Calculated properties

Within r2SCAN, a vacancy–fluorine defect pair (v_Si–F_i) in Si (charge +1, Cs symmetry, local vibrational mode: the only one, mainly a stretch of Si-F) (remark: the structure may be metastable in r2SCAN) is found to have a harmonic frequency shift on substituting ³⁰Si for ²⁸Si at a neighboring site 1.65 Å from the defect F atom of -10.6 cm^-1.
An arsenic–magnesium defect pair (AsSi–MgSi) in 4H-SiC (4H polytype, charge +1, Cs symmetry, local vibrational mode: the 2nd highest of 4, mostly of atoms other than the defect's Mg, in a phonon gap) was studied in r2SCAN (remark: its lab check passed, but had no case like this), where its harmonic wavenumber shift Δν̃ of the ²⁶Mg-labelled defect relative to the ²⁴Mg defect equals -1.2 cm^-1 and its ¹²C→¹³C isotope shift of the harmonic frequency for one C atom 2.09 Å from the defect's Mg equals -13.8 cm^-1.